First-principles data

formula  symmetry  case  method  remark  result
reaction ZrO(OH)2(g) + e⁻ → ZrO(OH)⁺(g) + OH⁻(g) + e⁻  -  -  CCSD(T)//ωB97X-D3(BJ)  not checked against measurements  0 K thermochemical threshold energy 10.18 eV
the gas-phase reaction Al(allyl)Me2 → AlMe2 + allyl  -  -  a collision-limit estimate on CCSD(T)//PBE0-D3(BJ)  not checked against measurements; the program warned about an electronic state  maximum possible log10 k∞ at 200 °C, k∞ in s⁻¹ -12.9; maximum possible log10 k∞ at 300 °C, k∞ in s⁻¹ -7.4; maximum possible log10 k∞ at 400 °C, k∞ in s⁻¹ -3.5
Hf  P6_3/mmc, no. 194  P_Hf at the (0001) I2 stacking fault  RPBE on r²SCAN geometries  not checked against measurements  segregation energy at the site closest to the fault plane (negative = bound) -0.385 eV
tricarbonyl(1,3-cyclohexadiene)ruthenium adsorbed on amorphous HfO2 with 6.7 OH per nm²  -  coverage 0.84 per nm², intact  ωB97M-V//r²SCAN+rVV10  not checked against measurements; one small patch, and a learned potential made the glass  adsorption energy E_ads (negative = exothermic) -1.13 eV
amorphous SiO2 with 4.1 OH per nm²  -  reaction OH* + ethanedithiol → C2H5S2* + H2O (ethanedithiol = 1,2-ethanedithiol), 1.45 nm² cell, gas at 10 Pa  transition-state theory on ωB97M-V//r²SCAN+rVV10  r2SCAN+rVV10 missed its lab check on sticking probabilities; one patch of a glass that a learned potential made; the slab has a lower form  base-10 logarithm of the per-site net rate in s⁻¹ at 150 °C, assuming no competing reactions -14.1; base-10 logarithm of the per-site net rate in s⁻¹ at 250 °C, assuming no competing reactions -11.8; base-10 logarithm of the per-site net rate in s⁻¹ at 350 °C, assuming no competing reactions -10.2; base-10 logarithm of the per-site net rate in s⁻¹ at 450 °C, assuming no competing reactions -9.1
bcc W(110) under a monolayer of hexagonal BN  -  surface area per cell: 114 Å²  r²SCAN + Boltzmann transport  this method missed its lab check  complement of the specularity parameter, 1 - p (0 for specular scattering) 0.042; current-direction-averaged slope of film resistivity versus inverse thickness per surface, thick-film limit 0.61 μΩ cm nm; surface-scattering contribution to the resistivity–thickness product per surface, thick-film limit, current along [001] 0.49 μΩ cm nm; surface-scattering contribution to the resistivity–thickness product per surface, thick-film limit, current along [1-10] 0.73 μΩ cm nm
the aqueous conversion of [Ce(C2O4)(H2O)6]⁺ (dodecahedral, doublet, ligand bound by 2 carboxyl O) to [Ce(C2O4)(H2O)7]⁺ (capped square antiprismatic, doublet, ligand bound by 2 carboxyl O)  -  balanced by liquid water; ligand, in any protonation state: oxalate  ωB97M-V/SMD//B3LYP-D4 with no outer waters  not checked against measurements  ΔG⦵ at 25 °C 0.6 kJ mol⁻¹
amorphous In-Ga-Zn oxide (In:Ga:Zn = 4:1:1)  -  O atom (bonded to 2 In and 1 Ga; 3.63 Å from the defect) at interstitial H (charge -1; as a hydroxyl; nearest metals In at 2.4 Å, In at 2.5 Å, In at 2.8 Å, In at 2.9 Å and In at 2.9 Å)  DFT-r2SCAN  not checked against measurements; a learned potential made the glass; it may ionize in a larger cell; metals trap two of the electrons, and in HSE06 such forms are almost never as stable as charge +1; includes a lasting rearrangement of the glass; without the cell's charged background, about 0.2 eV higher per unit of positive charge; with the core hole its sign may differ  O 1s BE shift (initial state only) vs. mean O BE of the defect-free film 0.15 eV; O 1s binding energy shift without final-state effects, relative to the same atom in the absence of the defect -0.11 eV
TaRhSi  Pnma, no. 62  relaxed using the r2SCAN functional, b the shortest axis and c the longest  PBEsol + Boltzmann transport with a constant mean free path  not checked against measurements  [ρ(B) − ρ(0)]/ρ(0) (orbital, B ⊥ J, mean of three axes, Bλ = 100 T nm) 2.6 %; [ρ(B) − ρ(0)]/ρ(0) (orbital, B ⊥ J, mean of three axes, Bλ = 1000 T nm) 92 %; longitudinal orbital magnetoresistance Δρ/ρ at Bℓ = 100 T nm, averaged over three axes 1.1 %; longitudinal orbital magnetoresistance Δρ/ρ at Bℓ = 1000 T nm, averaged over three axes 24 %
amorphous 2:1:3 indium-gallium-zinc oxide  -  O atom (bonded to 1 In and 3 Zn; 3.35 Å from the defect) at interstitial H (charge +1; as a hydroxyl; nearest metals In at 2.3 Å, Zn at 2.5 Å, In at 2.6 Å, Zn at 3.0 Å and In at 3.1 Å)  LAK on r²SCAN geometries  such values missed their lab check; a learned potential made the glass  C_Q (e²qQ/h) of ¹⁷O -2.14 MHz
amorphous 3:1:1 indium-gallium-zinc oxide  -  O atom (bonded to 2 In, 1 Ga and 1 Zn; to 3 In and 1 Ga without the defect; 3.57 Å from the defect) at interstitial H (charge -1; as a hydroxyl; nearest metals Ga at 2.3 Å, In at 2.5 Å, In at 2.5 Å, In at 2.8 Å and Ga at 2.9 Å)  HSE06 on r²SCAN geometries  such values missed their lab check; a learned potential made the glass; it may ionize in a larger cell; metals trap two of the electrons, and in HSE06 such forms are almost never as stable as charge +1; includes a lasting rearrangement of the glass  C_Q (e²qQ/h) of ¹⁷O 1.87 MHz
clean Cu2O(111) surface  -  ordered monolayer of the thiol C12H23F3S (R-SH → RS* + H*, R = 12,12,12-trifluorododecyl, H* on a surface anion), 2.15 molecules per square nanometre, with 2 in the computational cell  rev-vdW-DF2  a non-stoichiometric surface may be more stable; includes a rearrangement of the surface  number of gauche defects in the chains 0 per cell; average number of bonds to the surface 2.5 per molecule; average S–Cu bond length (molecule–surface) 2.28 Å
SrNi2Sb2  I4/mmm, no. 139  structure optimized with r2SCAN  DFT-PBEsol  -  resistivity–mean free path product for transport along a, constant-λ approximation 15.7 ×10⁻¹⁶ Ω m²; c-axis ρ₀λ figure of merit in the constant-mean-free-path approximation 12.3 ×10⁻¹⁶ Ω m²; ρ0λ from the directionally averaged conductivity in the constant-mean-free-path approximation 14.4 ×10⁻¹⁶ Ω m²
amorphous In-Ga-Zn oxide (In:Ga:Zn = 3:2:1)  -  In atom (bonded to 5 O; 3.87 Å from the defect) at an O vacancy (charge 0; the missing O was bonded to 2 In and 1 Ga; nearest metals In at 1.7 Å, In at 1.8 Å, Ga at 2.4 Å, In at 3.0 Å and Ga at 3.4 Å)  DFT-r2SCAN  not checked against measurements; a learned potential made the glass; with the core hole its sign may differ  In 1s BE shift (initial state only) vs. mean In BE of the defect-free film 0.23 eV; In 1s binding energy shift without final-state effects, relative to the same atom in the absence of the defect 0.00 eV
anatase TiO2 co-doped with 1 V on Ti and 1 N on O sites per 8 formula units  -  stress-free Cm phase, most stable arrangement tested, ideal anatase frame with a ≤ b  r²SCAN+rVV10  not checked against measurements  unit-cell edge length a 3.756 Å; b-axis length 3.820 Å; lattice constant c 9.422 Å; volume per formula unit 33.80 Å³; maximum deviation of the cell angles from 90° 0.4 °
HI(ads) on TiSi(210) (Si-term., b < c < a)  -  -  detailed balance with unit sticking on rev-vdW-DF2  this method missed its lab check on binding energies  base-10 logarithm of the desorption rate constant in s⁻¹ at 200 °C 8.3; base-10 logarithm of the desorption rate constant in s⁻¹ at 300 °C 9.4; base-10 logarithm of the desorption rate constant in s⁻¹ at 400 °C 10.1
near-interfacial (V_O + NH) defect in a-SiO2/a-InGaZnO4 heterostructure model 2  -  in the amorphous SiO2, 5.7 Å away from interface 2  DFT-HSE06  one site in one model; not checked against measurements  ΔE of passivation exchanging atoms with molecular N2 and H2 (negative means exothermic), EF = midgap of amorphous InGaZnO4 -1.03 eV; passivation reaction energy using NH3 as the source and giving off H2 (negative for exothermic), with EF at mid-gap of amorphous InGaZnO4 0.08 eV
N segregant at the Ta-terminated Mo(110)/WC-type TaN(0001) coincidence interface  -  1.05 nm² of interface per solute atom, surface cell ratio 15:14, relative rotation 0.4°, residual TaN strain 1.4% / -0.7%  DFT-PBEsol  the same calculation in r2SCAN missed its lab check; an idealized interface, with no sites tried inside the TaN  free-surface minus interface segregation energy per solute atom (Rice-Wang, negative = embrittling), with the solute on the Mo fracture surface -0.07 eV
uncovered (111) face of copper  -  Xe atom (no bond to the surface) of reacted XeF2 (split into Xe (with no bond to the surface) and 2 × F (on Cu)), coverage = 1.14/nm2  r²SCAN on r²SCAN+rVV10 geometries  other products may be lower  Bader charge on Xe in the ground state 0.04 e; net Bader charge of the core-ionized xenon atom, core-hole charge included 0.85 e; Bader electrons gained by the adsorbate upon core-hole creation (overestimates the charge transfer) 0.27
MoSi2  I4/mmm, no. 139  randomly distributed substitutional Mo on Si sites, 5% of Si sites, equivalent to 3.2 per 100 total lattice sites  r²SCAN on PBEsol geometries  run without spin, though such a defect may be magnetic  approximate percentage of the projected density of states at EF on Mo atoms 86 %; approximate percentage of the projected density of states at EF on Si atoms 14 %
gas-phase reaction TaO(NEtMe)3 → TaO(NEtMe)2 + NEtMe  -  -  ωB97M(2)//PBE0-D3(BJ)  not checked against measurements  bond dissociation enthalpy, ΔH_298 388.1 kJ mol⁻¹
gaseous AlCl2(Me-amd)  -  name: dichloro(N,N'-dimethylacetamidinato)aluminium  B2GP-PLYP-D3(BJ)//ωB97X-D3(BJ)  not checked against measurements; the ion is at best metastable  VDE of the anion 1.08 eV
amorphous InGaZnO4 (cooled at 270 K/ps)  -  Zn atom (bonded to 4 O; 3.94 Å from the defect) at an O vacancy (charge 0; the missing O was bonded to 1 In, 2 Ga and 1 Zn; nearest metals In at 1.2 Å, Ga at 1.7 Å, Ga at 2.3 Å, Zn at 2.6 Å and In at 3.6 Å)  HSE06 on r²SCAN geometries  such values missed their lab check; a learned potential made the glass  ⁶⁷Zn C_Q -22.1 MHz
pair of neutral Fe and Pb atoms in vacuum  -  lowest state found, referenced to the free atoms  scalar-relativistic Hartree-Fock  not checked against measurements  interaction energy at a separation of 0.35 Å 7649.4 eV; interaction energy at a separation of 0.4 Å 5223.0 eV; interaction energy at a separation of 0.45 Å 3695.8 eV; interaction energy at a separation of 0.5 Å 2678.9 eV; interaction energy at a separation of 0.6 Å 1442.6 eV; interaction energy at a separation of 0.7 Å 809.2 eV